ZnAlSbSe in R3m; optPBE-vdW (remark: without LO-TO splitting); highest zone-center phonon frequency: 332 cm-1
SnSe, 2D form, +3% biaxial strain in its plane; LDA (remark: without LO-TO splitting); highest zone-center phonon frequency: 208 cm-1
tetragonal VMnNi2 in I4/mmm; PBEsol (remark: doubtful; without LO-TO splitting); highest zone-center phonon frequency: 287 cm-1
triclinic C8H9N3O2Se2 in P-1; LDA (remark: without LO-TO splitting); highest zone-center phonon frequency: 3142 cm-1